CaSiP2 (space group P41212) / DFT (r2SCAN) / mass density: 2.56 g/cm3 / energy relative to competing phases: 14 meV per atom / E_coh: 4.20 eV per atom
ScV4C4 (space group #87) / DFT (r2SCAN) / mass density: 5.20 g/cm3 / E_coh: 6.57 eV per atom / density of states at the Fermi level: 0.327 per eV per atom
RhAsSe (space group #198) / r²SCAN+rVV10 / mass density: 8.10 g/cm3 / energy relative to competing phases: 10 meV per atom / E_coh: 4.54 eV per atom [experimental value: RhAsSe (pyrite-type derivative): density 8.16 g/cm³ (298 K, X-ray density)]
MnCoSb2 (space group #164) / DFT (r2SCAN) / mass density: 7.81 g/cm3 / energy relative to competing phases: 8 meV per atom / E_coh: 3.44 eV per atom / density of states at the Fermi level: 0.32 per eV per atom
Mg3InN (space group #221) / DFT (r2SCAN) / mass density: 4.04 g/cm3 / energy relative to competing phases: 99 meV per atom / E_coh: 2.89 eV per atom / density of states at the Fermi level: 0.26 per eV per atom
Ca4LaRu2ICl (space group #140) / DFT (PBEsol) / mass density: 4.67 g/cm3 / energy relative to competing phases: 107 meV per atom / density of states at the Fermi level: 0.57 per eV per atom
RaLa2O4 (space group Pnma) / DFT (r2SCAN) / mass density: 7.27 g/cm3 / energy relative to competing phases: -22 meV per atom / E_coh: 6.33 eV per atom
CuHg2Cd8MoTe8Se4 (space group #8) / r²SCAN+rVV10 / mass density: 6.20 g/cm3 / energy relative to competing phases: 143 meV per atom / E_coh: 2.55 eV per atom
TiGe3O6 (space group #146) / DFT (r2SCAN) / mass density: 4.21 g/cm3 / energy relative to competing phases: 118 meV per atom / E_coh: 5.31 eV per atom
CdIn31P31Te (space group #160) / r²SCAN+rVV10 / mass density: 4.80 g/cm3 / energy relative to competing phases: 13 meV per atom / E_coh: 3.40 eV per atom
NaCl-type HfC / r²SCAN+rVV10 / mass density: 12.74 g/cm3 / energy relative to competing phases: -85 meV per atom / E_coh: 8.32 eV per atom / density of states at the Fermi level: 0.12 per eV per atom [experimental value: density 12.7 g/cm³ (ceramic, 298 K), cohesive energy 380 kcal/mol]
MgHf4MoN6 (space group C2/m) / DFT (r2SCAN) / mass density: 11.41 g/cm3 / E_coh: 6.76 eV per atom / density of states at the Fermi level: 0.092 per eV per atom